First-principles data

third transition state in the aqueous cleavage of the Si-N bond of Si(NH2)2(OH)-NH2 (a cluster model of silicon nitride) by OH⁻ with N(CH3)4⁺, 3 further explicit waters, etchant at 1 mol/L, its parts already together, associative path; at this point: Si-N breaks and H transfer | ωB97M-V/SMD//B3LYP-D4 | Wiberg bond index of the Si–N bond to the leaving group: 0.29 | central Si atomic charge (IAO): 1.75 e | leaving N atom charge (IAO): -0.78 e
intermediate INT1 of aqueous-phase Si–N bond scission by OH⁻ in the Si3N4 model cluster SiF3-NHSi(NH2)3, 3 further explicit waters, etchant at 1 mol/L, associative path; at this point: adduct | ωB97M-V/SMD//B3LYP-D4 | Wiberg bond index of the Si–N bond to the leaving group: 0.76 | central Si atomic charge (IAO): 1.95 e | leaving N atom charge (IAO): -1.20 e | Si-O Wiberg bond order (new bond): 0.68
third activated complex of the reaction in which an aqueous H2PO4⁻ ion breaks the silicon–nitrogen bond of the SiCN model compound Si(CH3)(NH2)2-NHSiH3, 3 further explicit waters, etchant at 1 mol/L, associative path; at this point: Si-N breaks | ωB97M-V/SMD//B3LYP-D4 | Wiberg bond index of the Si–N bond to the leaving group: 0.14 | central Si atomic charge (IAO): 1.72 e | leaving N atom charge (IAO): -0.99 e
the third transition state in the aqueous cleavage of the Si-N bond of SiF2-NH in the ring SiF2NH(SiH2NH) (a cluster model of silicon nitride) by H3PO4, 3 further explicit waters, etchant at 1 mol/L, associative path; at this point: H transfer | ωB97M-V/SMD//B3LYP-D4 | Wiberg bond index of the Si–N bond to the leaving group: 0.35 | central Si atomic charge (IAO): 1.95 e | leaving N atom charge (IAO): -0.97 e
first transition state in the aqueous cleavage of the Si-N bond of Si(NHSiH3)F2-NHSiH3 (a cluster model of silicon nitride) by F⁻ with NH4⁺, 3 further explicit waters, etchant at 1 mol/L, its parts already together, associative path; at this point: Si-F forms | ωB97M-V/SMD//B3LYP-D4 | Wiberg bond index of the Si–N bond to the leaving group: 0.81 | central Si atomic charge (IAO): 1.94 e | leaving N atom charge (IAO): -1.20 e | Si-F Wiberg bond order (forming bond): 0.08
the third intermediate in the aqueous cleavage of the Si-N bond of Si(NH2)(OH)2-N(SiH3)2 (a cluster model of silicon nitride) by HO2⁻ (keeping its O-O bond), 3 further explicit waters, etchant at 1 mol/L, associative path; at this point: adduct | ωB97M-V/SMD//B3LYP-D4 | Wiberg bond index of the Si–N bond to the leaving group: 0.57 | central Si atomic charge (IAO): 1.74 e | leaving N atom charge (IAO): -1.32 e
second intermediate that forms as the OH⁻ ion splits the Si–N bond of an aqueous SiF3-NHSiH3 cluster used to model Si3N4, 4 further explicit waters, etchant at 1 mol/L, associative path; at this point: adduct | ωB97M-V/SMD//B3LYP-D4 | Wiberg bond index of the Si–N bond to the leaving group: 0.44 | central Si atomic charge (IAO): 1.98 e | leaving N atom charge (IAO): -0.96 e | Si-O Wiberg bond order (new bond): 0.83
first intermediate in silicon nitride etching by aqueous HF, modeled as Si-N cleavage in the Si(NH2)2(OH)-NHSiH3 cluster, no further explicit waters, etchant at 1 mol/L, associative path; at this point: adduct | ωB97M-V/SMD//B3LYP-D4 | Wiberg bond index of the Si–N bond to the leaving group: 0.73 | central Si atomic charge (IAO): 1.81 e | leaving N atom charge (IAO): -1.20 e | Si-F Wiberg bond order (new bond): 0.47